Compound & Symmetry & Case & Method & Remark & Result \\
\hline
WPt$_8$ & I4/mmm, No. 139 & - & HSE06 hybrid DFT & - & formation energy -0.25 eV/atom \\
Ba$_2$ZnGe & Fm$\bar{3}$m, No. 225 & lattice fixed to that of Ba$_2$ZnSn & r2SCAN meta-GGA & - & density of states within about 0.2 eV of the Fermi energy 0.082 states/eV per atom \\
Na$_2$SnSTe$_2$ & P3m1, No. 156 & lattice fixed to that of Ag$_2$SnSTe$_2$ & DFT (PBEsol) & - & frequency of the lowest Γ-point optical mode (negative values denote imaginary frequencies) 67.38 cm-1 \\
SrCaSeTe & R3m, No. 160 & - & DFT (PBEsol) & - & calculated band gap E$_g$ 1.46 eV \\
Li$_2$TeO$_3$ & P321, No. 150 & - & r²SCAN+D3(BJ) & - & directionally averaged hole effective mass (harmonic mean) 2.244 m₀ \\
W$_2$MnRu & Fm$\bar{3}$m, No. 225 & - & PBEsol+DMFT & - & largest lasting magnetic moment of any d shell in the paramagnetic regime 1.712 μ_B; max. instantaneous d moment 2.445 μ_B \\
In$_2$O & P6$_3$mc, No. 186 & - & MS-PBEl & - & volume per atom 19.9 Å³ per atom \\
In5PAs2Sb2 & Imm2 & +3.6% shear strain between [100] and [001] & r2SCAN meta-GGA & - & frequency of the lowest Γ-point optical mode (negative values denote imaginary frequencies) 40.06 cm-1 \\
Al$_2$AsGaInN$_3$ & Pm, #6 & - & DFT (PBEsol) & - & volume per atom 14.2 Å³ per atom \\
TiCu & Pmma, No. 51 & - & DFT (PBEsol) & doubtful: it relaxed to a cell whose proportions differ from the given one's by over 8% & incompressibility 141 GPa \\
NiAs-type VP & P6$_3$/mmc, No. 194 & initial structure: NiAs type & DFT (PBEsol) & - & phonon resistivity ρ$_{ph}$ perpendicular to c at T = 300 K 37.64 μΩ·cm; c-axis electron-phonon resistivity at 300 K 22.34 μΩ·cm; total EPC strength λ 0.329; electronic mean free path at T = 300 K 5.237 nm \\
CoMn & Pm-3m & - & DFT (PBEsol) & - & density of states within about 0.2 eV of the Fermi energy 0.899 states/eV per atom; mean Fermi velocity ⟨v$_F$⟩ 3.136 10⁵ m/s; spin polarization around the Fermi energy 81.46 %; highest spin moment of any atom 2.713 μ_B \\
Zn2SSe & P-4m2 & at 1.5 GPa & DFT-LDA & - & frequency of the lowest Γ-point optical mode (negative values denote imaginary frequencies) 61.40 cm-1 \\
RbGaO2 & I-42d & - & SCAN & - & average electron effective mass 0.36 m₀ \\
Sc$_2$ZnIn & Fm$\bar{3}$m, No. 225 & lattice fixed to that of Sc$_2$ZnAl & r2SCAN meta-GGA & - & total EPC strength λ 0.179; electronic mean free path at T = 300 K 7.163 nm \\
LiCa2AgF6 & R3 & - & PET-MAD-S 1.6 (machine-learned potential) & - & shear modulus (VRH average) 18.06 GPa; Young's modulus E in the Hill approximation 49.06 GPa; stiffness matrix element C11 89.03 GPa; stiffness matrix element C12 54.34 GPa; stiffness matrix element C13 45.36 GPa; stiffness matrix element C33 64.47 GPa \\
CrCo$_3$ & Pm$\bar{3}$m, No. 221 & lattice fixed to that of CrPd$_3$ & PBEsol+DMFT & - & calculated band gap E$_g$ 0.00 eV \\
MgSnBr6 & R-3 & -3% biaxial strain in the (0001) plane & GW (G₀W₀@HSE06) & - & calculated band gap E$_g$ 3.22 eV \\
Ca$_2$In$_3$GaTe$_8$ & Pm, No. 6 & +1.2% (010) biaxial strain & HSE06 hybrid DFT & - & lattice parameter along the a axis 6.819 Å; unit cell dimension b 11.52 Å; cell length c 6.899 Å; density 5.207 g/cm³; average nearest-neighbor distance 2.825 Å; minimum first-shell distance around Ca 3.333 Å \\
CuZrP$_2$ & P4/nmm, No. 129 & - & MACE-MPA-0 (machine-learned potential) & - & formation energy -0.79 eV/atom \\
MgZn$_3$Se$_4$ & Pm, No. 6 & - & r²SCAN+D3(BJ)-ATM & without LO-TO splitting & highest phonon wavenumber at q = 0 (without LO–TO splitting) 309 cm-1 \\
black P & Cmce, No. 64 & -2.25% uniaxial deformation along [100] & HSE06+D3(BJ) & - & energy difference ΔE with respect to the unstrained lattice 5.239 meV/atom; uniaxial tensile stress (negative in compression) -4.322 GPa \\
BaRhO2 & Cmcm & - & r2SCAN meta-GGA & - & formation energy -1.89 eV/atom \\
NaPtAgGe$_2$ & I$\bar{4}$m2, No. 119 & - & r2SCAN meta-GGA & - & volume per atom 19.4 Å³ per atom \\
Sr$_2$Sn$_2$AsP & Pm, No. 6 & - & PBEsol+D3(BJ) & - & density of states within about 0.4 eV of the Fermi energy 0.419 states/eV per atom \\
BAsO4 & F-43m & on the lattice of BNbO4 & DFT (PBEsol) & doubtful: two programs disagree under PBEsol & frequency of the lowest Γ-point optical mode (negative values denote imaginary frequencies) -83.99 cm-1 \\
GaAl$_7$P$_8$ & P3m1, No. 156 & - & PET-OMAD-S (machine-learned potential) & - & stiffness matrix element C44 33.76 GPa; Poisson's ratio ν$_H$ in the Hill approximation 0.285; theoretical Vickers hardness (H$_v$, empirical model) 6.162 GPa; speed of sound (longitudinal, polycrystalline) 7.270 km s⁻¹; polycrystalline shear wave velocity 3.983 km s⁻¹; θ$_D$ from elastic constants 483.6 K \\
BeCdSe$_2$ & P$\bar{4}$m2, No. 115 & +0.5% (001) biaxial strain & PET-MAD-S 1.6+D3(BJ) (machine-learned potential) & - & energy difference ΔE with respect to the unstrained lattice 0.266 meV/atom; ⟨σ$_∥$⟩ (tension positive) 0.384 GPa \\
CsRbGeBr$_4$ & I4mm, No. 107 & -2% (110) biaxial strain & r2SCAN meta-GGA & - & frequency of the lowest Γ-point optical mode (negative values denote imaginary frequencies) -55.94 cm-1 \\
BaIrNiGa & R3m, No. 160 & - & DFT (PBEsol) & - & frequency of the lowest Γ-point optical mode (negative values denote imaginary frequencies) 56.26 cm-1; phonon resistivity ρ$_{ph}$ perpendicular to c at T = 300 K 59.61 μΩ·cm; c-axis electron-phonon resistivity at 300 K 284.0 μΩ·cm; total EPC strength λ 0.339; electronic mean free path at T = 300 K 3.824 nm \\
PtCuSb$_2$ & P$\bar{3}$m1, No. 164 & lattice fixed to that of NiCuSb$_2$ & DFT (PBEsol) & - & average nearest-neighbor distance 2.587 Å; average distance from the Pt site to its 8 nearest neighbors 2.628 Å \\
AlSiS & R-3m & - & rVV10 & doubtful & κ$_L$ along the c axis at 300 K 3.577 W/mK \\